Computed values

Compound	Symmetry	Case	expt.	Method	Result
WC-type TaC	P-6m2, No. 187	-	-	AM05	density of states within about 0.4 eV of the Fermi level 0.737 states/eV per atom
Ga5As2Sb3	Imm2	(100) surface, 6.3 Å film	-	WC	ionization energy 4.75 eV
orthorhombic TiNbO4	Cmmm, No. 65	(010)-oriented surface, 6.8 Å thick	-	PBE	density of states within about 0.2 eV of the Fermi level 0.705 states/eV per atom
tetragonal BeCdSn2P4	I-4, No. 82	(100)-oriented surface, 14.2 Å thick	-	r2SCAN	electron affinity 4.69 eV
alpha-SnO	P4/nmm, No. 129	two-dimensional crystal, 5 layers thick	SnO (P4/nmm): electron affinity = 3.8 eV (printed film about 4 nm thick, UPS)	PBE+D3(BJ)	electron affinity 3.99 eV
rhombohedral Sn2Si2GeC3	R3m, No. 160	-	-	PBE	density of states within about 0.4 eV of the Fermi level 0.252 states/eV per atom
hexagonal BN	P-6m2, No. 187	B_i^0, 36-atom simulation cell	-	LDA	net spin moment of the cell 1 μB; largest spin moment on one atom 0.377 μB
In3Ga2As5	Imm2	(100) surface, 8.4 Å film	-	PBE0	calculated band gap 2.26 eV